Simulation summary

Task: estimate the r²SCAN on r²SCAN+rVV10 geometries result for a C atom (in C8H10O2Ru; bonded to 3 C and Ru; one of 2 alike) of the adsorbed product of the step Ru(dmbd)(CO)3 → Ru(dmbd)(CO)2* + CO* (dmbd = 2,3-dimethylbutadiene) on W(110) (clean surface) (θ = 0.88 nm⁻²) (remark: the product may have lower forms).
Answer: Bader charge on C in the ground state -0.13 e

Task: estimate the r²SCAN on r²SCAN+rVV10 geometries result for a C atom (bonded to 2 H and 2 C) of intact adsorbed (2,4-dimethylpentadienyl)(ethylcyclopentadienyl)ruthenium on dehydrated a-SiO2 surface carrying free OH groups (1.4 per nm²) alongside strained, exposed Si atoms (θ = 0.69 nm⁻²) (remark: one small patch, and a learned potential made the glass; the surface is metastable, as it has a lower form).
Answer: Bader charge on C in the ground state 0.11 e, Bader atomic charge q(C) in the core-hole final state, hole charge counted -1.08 e and adsorbate Bader electron gain in the core-hole state (overstates charge transfer) 0.07

Q: What does r²SCAN on r²SCAN+rVV10 geometries give for a C atom (in C2H6N; bonded to 3 H and N; one of 2 alike) of the adsorbed product of the step SiMe3(NMe2) → SiMe3* + NMe2* on clean bixbyite In2O3(111) surface (θ = 0.56 nm⁻²) (remark: the product may have lower forms)?
A: The Bader charge on C in the ground state is 0.39 e, the Bader atomic charge q(C) in the core-hole final state, hole charge counted is -0.75 e, the adsorbate Bader electron gain in the core-hole state (overstates charge transfer) is 0.22 and the full span of initial-state C 1s XPS shifts within the set of like atoms (highest − lowest) is 0.34 eV.

Task: estimate the r²SCAN on r²SCAN+rVV10 geometries result for a C atom (bonded to 2 H, O and C) of intact adsorbed EtOH on amorphous InGaZnO4 with 6.9 OH per nm² (coverage 0.86 per nm²) (remark: one small patch, and a learned potential made the glass; the surface is metastable, as it has a lower form).
Answer: Bader charge on C in the ground state 0.53 e, Bader atomic charge q(C) in the core-hole final state, hole charge counted -0.59 e and adsorbate Bader electron gain in the core-hole state (overstates charge transfer) 0.15

Task: estimate the r²SCAN on r²SCAN+rVV10 geometries result for a C atom (bonded to 3 H and Al, and to Co of the surface) of intact adsorbed AlMe3 on CoSi2(111) (bare, Si-Co-Si termination) (θ = 0.91 nm⁻²) (remark: at best metastable, as a reacted form is lower).
Answer: Bader charge on C in the ground state -0.56 e, Bader atomic charge q(C) in the core-hole final state, hole charge counted -1.28 e and adsorbate Bader electron gain in the core-hole state (overstates charge transfer) 0.56

Task: estimate the r²SCAN on r²SCAN+rVV10 geometries result for a C atom (bonded to H, N and 2 C; one of 2 alike) of intact adsorbed SiH3(NiPr2) on Ru(0001) with one hcp-bound O atom per four top-layer Ru atoms (2×2 periodicity) (θ = 0.99 nm⁻²) (remark: at best metastable, as a reacted form is lower; the hole is probably overscreened in this small cell).
Answer: Bader atomic charge q(C) in the core-hole final state, hole charge counted -0.71 e and adsorbate Bader electron gain in the core-hole state (overstates charge transfer) 0.34

Q: What does r²SCAN on r²SCAN+rVV10 geometries give for a C atom (in C6H16NSi; bonded to H, N and 2 C; one of 2 alike) of reacted SiH3(NiPr2) (split into C6H16NSi (on Mo) and H (on Mo)) on bare Mo(110) (coverage 0.89 per nm²) (remark: other products may be lower)?
A: The Bader charge on C in the ground state is 0.42 e.

Q: What does r²SCAN on r²SCAN+rVV10 geometries give for a C atom (in CO; bonded to O, and to Ru of the surface) of reacted Co(CO)3(NO) (split into C2CoNO3 (on Al and Ru) and CO (on Ru)) on bare RuAl(110) surface (θ = 1.00 nm⁻²) (remark: other products may be lower)?
A: The Bader charge on C in the ground state is 0.91 e, the Bader atomic charge q(C) in the core-hole final state, hole charge counted is 0.23 e and the adsorbate Bader electron gain in the core-hole state (overstates charge transfer) is 1.10.

Task: estimate the r²SCAN on r²SCAN+rVV10 geometries result for a C atom (in C10H14IrO4; bonded to H and 2 C; one of 2 alike) of the adsorbed product of the step N-H* + Ir(acac)3 → N-Ir(acac)2* + Hacac on β-Si3N4 (0001) with surface densities of 6.0 nm⁻² for NH2 and 6.0 nm⁻² for NH (θ = 0.67 nm⁻²) (remark: the product may have lower forms; less sure, as electrons probably drifted into a level that the hole pulls down).
Answer: Bader atomic charge q(C) in the core-hole final state, hole charge counted -1.25 e and adsorbate Bader electron gain in the core-hole state (overstates charge transfer) 0.20

Q: What does DFT-r2SCAN give for a substitutional C impurity at the B site in BN in F-43m (charge +1, atom: C with 4 N at 1.51 Å, part of the defect)?
A: The ground-state Bader charge of C is 1.17 e.

Task: estimate the DFT-r2SCAN result for a substitutional Mg impurity at the Zr site adjacent to a substitutional C impurity at the O site in monoclinic ZrO2 in P21/c (charge +2, on the O site with 3 Zr at 2.05 to 2.16 Å, atom: C with 2 O at 1.31 to 1.34 Å, 1 Mg at 2.35 Å and 2 Zr at 2.43 to 2.65 Å, part of the defect).
Answer: ground-state Bader charge of C 1.06 e

Q: What does r²SCAN on r²SCAN+rVV10 geometries give for a C atom (bonded to O and Co; one of 2 alike) of intact adsorbed Co(CO)3(NO) on bare Si(100), with buckled dimers (p(2×2)) (coverage 0.85 per nm²) (remark: less sure, as electrons probably drifted into a level that the hole pulls down)?
A: The Bader atomic charge q(C) in the core-hole final state, hole charge counted is 0.34 e and the adsorbate Bader electron gain in the core-hole state (overstates charge transfer) is 0.55.

Task: estimate the r²SCAN on r²SCAN+rVV10 geometries result for a C atom (in CH3; bonded to 3 H, and to O of the surface) of reacted CH2 (turned into CH3 (with H from the slab, on O)) on surface-hydroxylated m-HfO2(-111) (2.3 OH_t and 2.3 OH_br per nm²) (θ = 0.76 nm⁻²) (remark: other products may be lower).
Answer: Bader charge on C in the ground state 0.55 e, Bader atomic charge q(C) in the core-hole final state, hole charge counted -0.56 e and adsorbate Bader electron gain in the core-hole state (overstates charge transfer) 0.63

Task: estimate the r²SCAN on r²SCAN+rVV10 geometries result for a C atom (in C2H5; bonded to 3 H and C) of reacted AlEt3 (split into C4H10Al (on Ir and O) and C2H5 (on O)) on 0.25 ML O(fcc)/Ir(111)-(2×2) (θ = 0.98 nm⁻²) (remark: other products may be lower).
Answer: Bader charge on C in the ground state 0.06 e, Bader atomic charge q(C) in the core-hole final state, hole charge counted -1.10 e and adsorbate Bader electron gain in the core-hole state (overstates charge transfer) 0.43

Q: What does r²SCAN on r²SCAN+rVV10 geometries give for a C atom (bonded to 3 H and C) of intact adsorbed BuSH on bare TiN(100) surface (θ = 0.86 nm⁻²)?
A: The Bader charge on C in the ground state is 0.02 e.

Q: What does r²SCAN on r²SCAN+rVV10 geometries give for a C atom (bonded to 2 H, C and Al; one of 2 alike) of intact adsorbed AlEt3 on amorphous Al2O3 bearing 7.2 fluorine atoms per square nanometer (θ = 0.90 nm⁻²) (remark: one small patch, and a learned potential made the glass; the surface is metastable, as it has a lower form; partly dissociated, with a bond stretched by over 18%; a bond of the surface opens)?
A: The Bader charge on C in the ground state is -0.68 e, the Bader atomic charge q(C) in the core-hole final state, hole charge counted is -1.33 e, the adsorbate Bader electron gain in the core-hole state (overstates charge transfer) is 0.07 and the full span of initial-state C 1s XPS shifts within the set of like atoms (highest − lowest) is 0.15 eV.

Q: What does r²SCAN on r²SCAN+rVV10 geometries give for a C atom (in C4H12NSi; bonded to 3 H and N; one of 2 alike) of reacted SiMe3(NMe2) (split into C4H12NSi (on Al and N) and CH3 (on Al)) on bare AlN(10-10) (coverage 1.08 per nm²) (remark: other products may be lower)?
A: The Bader charge on C in the ground state is 0.27 e, the Bader atomic charge q(C) in the core-hole final state, hole charge counted is -0.81 e and the adsorbate Bader electron gain in the core-hole state (overstates charge transfer) is 0.15.

Task: estimate the DFT-r2SCAN result for a substitutional Si atom adjacent to a substitutional C atom in diamond-cubic Ge in Fd-3m (at the measured lattice, charge 0, atom: C with 1 Si at 1.98 Å and 3 Ge at 2.12 Å, part of the defect).
Answer: ground-state Bader charge of C -1.48 e

Task: estimate the r²SCAN on r²SCAN+rVV10 geometries result for a C atom (bonded to 2 H, N and C) of gaseous (3-dimethylaminopropyl)dimethylindium (InMe2(dmp)) (in the isolated-molecule limit).
Answer: Bader charge on C in the ground state 0.32 e and Bader atomic charge q(C) in the core-hole final state, hole charge counted -0.76 e

Q: What does r²SCAN on r²SCAN+rVV10 geometries give for a C atom (bonded to H and 2 C, and to 2 Co of the surface) of intact adsorbed acetylacetone (enol) on Co(0001) (clean surface) (θ = 1.19 nm⁻²)?
A: The Bader charge on C in the ground state is -0.22 e, the Bader atomic charge q(C) in the core-hole final state, hole charge counted is -1.19 e and the adsorbate Bader electron gain in the core-hole state (overstates charge transfer) is 0.83.

Task: estimate the r²SCAN on r²SCAN+rVV10 geometries result for a C atom (bonded to 3 H and C; one of 2 alike) of gaseous ethane (C2H6) (in the isolated-molecule limit).
Answer: Bader charge on C in the ground state 0.03 e and Bader atomic charge q(C) in the core-hole final state, hole charge counted -1.09 e

Task: estimate the r²SCAN on r²SCAN+rVV10 geometries result for a C atom (in CF2; bonded to 2 F, and to Ni of the surface) of reacted CF3 (split into CF2 (on Ni) and F (on Al)) on bare NiAl(110) surface (θ = 1.08 nm⁻²) (remark: other products may be lower).
Answer: Bader charge on C in the ground state 1.19 e, Bader atomic charge q(C) in the core-hole final state, hole charge counted 0.41 e and adsorbate Bader electron gain in the core-hole state (overstates charge transfer) 1.21

Task: estimate the r²SCAN on r²SCAN+rVV10 geometries result for a C atom (bonded to 3 C and Sn) of gaseous (tert-butyl)tris(dimethylamido)tin (Sn(tBu)(NMe2)3) (in the isolated-molecule limit).
Answer: Bader charge on C in the ground state -0.25 e and Bader atomic charge q(C) in the core-hole final state, hole charge counted -1.09 e